{"compound": "low-density amorphous InGaZnO4 (5.53 g/cm³)", "system": "O atom (bonded to 1 Ga and 2 Zn; 2.54 Å from the defect) at an O vacancy holding one H (charge -1; as H on metal; the missing O was bonded to 1 Ga and 2 Zn; nearest metals Zn at 1.8 Å, Zn at 2.5 Å, Ga at 2.7 Å, Zn at 3.4 Å and Ga at 3.8 Å)", "method": "HSE06 on r²SCAN geometries", "remark": "such values missed their lab check; a learned potential made the glass; metals trap two of the electrons, and in HSE06 such forms are almost never as stable as charge +1", "C_Q(¹⁷O) [MHz]": 4.55}